Computed values

According to r2SCAN+rVV10, the etch step (*Ge)GeH3 + H2O(g) → *GeH + GeH3(OH)(g) (H2O breaking the last Ge-Ge back bond) on Ge(111) with a monolayer of H (one on each outermost Ge atom) (1.25 nm² cell) (remark: its k-points omit Γ, so the gap may be too wide) has a lowest unoccupied level of the slab (after the step, with any gaseous product gone, relative to vacuum) of -3.20 eV.
According to r2SCAN+rVV10, the etch step (*C)2(*CH)CH + HF(g) → (*C)2(*CH)CF + H2(g) (HF replacing H) on diamond(100)-(2×1), with one H on each dimer atom (1.01 nm² cell) (remark: its k-points omit Γ, so the gap may be too wide) has a lowest unoccupied level of the slab (after the step, with any gaseous product gone, relative to vacuum) of -0.58 eV.
At the HSE06-D3(BJ)//r2SCAN+rVV10 level, the reaction Si-H* + LaCp3 → Si-La(C5H5)2* + CpH (ligand exchange on a hydrogen-ended surface) on H/Si(100)-(2×1) with one H at each end of every dimer (1.18 nm² cell) (remark: its k-points omit Γ, so the gap may be too wide) shows a lowest unoccupied level of the slab (after the step, with any gaseous product gone, relative to vacuum) of -2.71 eV.
At the HSE06-D3(BJ)//r2SCAN+rVV10 level, the reaction O-H* + P(NMe2)3 → O-P(NMe2)2* + HNMe2 (first ligand exchange) on hydroxylated α-Al2O3(0001), with 15.3 bridging OH per nm² (1.37 nm² cell) shows a lowest unoccupied level of the slab (after the step, with any gaseous product gone, relative to vacuum) of -0.79 eV.
At the HSE06-D3(BJ)//r2SCAN+rVV10 level, the reaction O-AlH2(NMe3)* + NH3 → O-AlH(NH2)(NMe3)* + H2 (co-reactant's ligand exchange; following O-H* + AlH3(NMe3) → O-AlH2(NMe3)* + H2; the grafted Al is bonded to one O of the surface) on OH-terminated α-cristobalite SiO2(101) with 4.9 OH nm⁻² as single silanols (1.63 nm² cell) shows a lowest unoccupied level of the slab (after the step, with any gaseous product gone, relative to vacuum) of -0.72 eV.
At the HSE06-D3(BJ)//r2SCAN+rVV10 level, the reaction N-Ta(NMe2)4* + N2H4 → N-Ta(NMe2)3(NHNH2)* + HNMe2 (co-reactant's ligand exchange; following N-H* + Ta(NMe2)5 → N-Ta(NMe2)4* + HNMe2; the grafted Ta is bonded to one NH of the surface) on NH2/NH-terminated β-Si3N4(0001) (6.0 and 6.0 nm⁻², respectively) (1.50 nm² cell) shows a lowest unoccupied level of the slab (after the step, with any gaseous product gone, relative to vacuum) of -0.72 eV.